Simulation summary

hybrid DFT (HSE06) gives GaPd3Ca2 (R-3m, No. 166) an electronic DOS in a window of about ±0.4 eV centered on the Fermi energy of 0.320 states/eV per atom, an arithmetic mean of the Voigt and Reuss shear moduli of 34.91 GPa, an aggregate Young's modulus Y (VRH) of 92.41 GPa, a stiffness matrix element C11 of 145.9 GPa, a stiffness matrix element C12 of 49.58 GPa and a stiffness matrix element C13 of 57.33 GPa. hybrid DFT (HSE06) gives Ir substituting for Cd in stannite Cu2CdSiTe4 (I-42m) (1 in 4) (remark: doubtful: it includes the strain energy of another functional's geometry) a substitutional energy of 2.48 eV. PET-OMat-S (machine-learned potential) gives Al5Ga2SiP2Sb6 (P1, No. 1) (far configuration) a defect–defect interaction energy (negative if attractive) of 0.188 eV. DFT-LDA gives a sheet of HMnCl3 (P-1) (2 layers) (remark: not the ground state) a magnetization M of 1.00 μ_B/atom. DFT (PBEsol) predicts that a neutral Ga vacancy (site 6 of 6) in InGa6P2As5 (Cm) (42-atom cell, from the pure elements) (remark: doubtful) has a formation energy of 3.12 eV. DFT (r2SCAN) gives Ir3V (P63/mmc, No. 194) a bulk modulus K of 350 GPa. r2SCAN+D3(BJ) predicts that an ultrathin sheet of GaSe2 (P-1, No. 2) (4-layer) has a directional harmonic mean hole mass ⟨1/mh*⟩⁻¹ of 1.965 m0. DFT (r2SCAN) predicts that Y substituting for Sc in Sc2S2Se (Immm) (1 in 18) has a substitutional energy of -0.39 eV. DFT (r2SCAN) predicts that a neutral missing Si atom (site 4 of 7) in SnSi13 (Imm2, No. 44) (28-atom simulation cell) has a computed gap between the highest occupied and lowest unoccupied levels of 0.000 eV. hybrid DFT (HSE06) gives Ge substituting for B in Sr3B2O6 (R-3c) (1 in 8) a computed width of the largest electronic gap close to EF of 2.271 eV, a computed gap between the highest occupied and lowest unoccupied levels of 2.063 eV, a total spin moment ms of the cell of 1 μ_B and a largest on-site spin moment of 0.116 μ_B. mBEEF predicts that the neutral H interstitial in Ta2SrNaO6 (Cmmm, No. 65) (30-atom simulation cell) has an electronic DOS in a window of about ±0.4 eV centered on the Fermi energy of 0.159 states/eV per atom. DFT (PBEsol) predicts that Ti4Pb2O9Cl2 (C2/m, No. 12) has a formation energy per atom of -2.47 eV atom⁻¹. PET-OMat-S (machine-learned potential) predicts that Sc2Ge2Se5 (Cm) has a volume per atom of 24.2 Å^3/atom. DFT (r2SCAN) predicts that Zr-site Cd in CrB-type zirconium monosilicide (with 8.33% cadmium) has an electronic DOS in a window of about ±0.4 eV centered on the Fermi energy of 0.369 states/eV per atom. DFT-LDA predicts that a (001)-oriented surface of potassium dichloroiodate (KICl2) (C2/c, No. 15) (13.0 Å thick film) has an ionization energy of 6.40 eV. PBEsol+DMFT predicts that a (110)-oriented surface of NiRh2Ge (Fm-3m, No. 225) (8.3 Å thick film) has a computed electronic band gap of 0.00 eV.